1. h-boron nitride (P6_3/mmc), complex formed by C at the B position and C at the B position, at the measured lattice, charge +1, spin 1/2, about C2v symmetry, nucleus: B with 3 N at 1.44 to 1.47 Å, 2.5 Å from the atom with the most spin, mean of 2 alike: r2SCAN on HSE06 geometries (remark: in a test radical the isotropic part was over 25% off the all-electron value) isotropic ¹¹B hyperfine coupling constant 2.93 MHz, ¹¹B anisotropic hyperfine constant b (A∥ = a + 2b) 1.36 MHz
2. 3C-silicon carbide, complex formed by N at the C position and B at the C position, 3C polytype, charge +1, spin 1/2, about Cs symmetry, nucleus: B with 4 Si at 1.91 to 1.98 Å, part of the defect and with the most spin: PBEsol on HSE06 geometries isotropic ¹¹B hyperfine coupling constant 7.75 MHz, ¹¹B anisotropic hyperfine constant b (A∥ = a + 2b) 16.0 MHz, ¹¹B quadrupolar coupling constant CQ 1.37 MHz, spin density integrated over the atom's Voronoi cell 0.229 electrons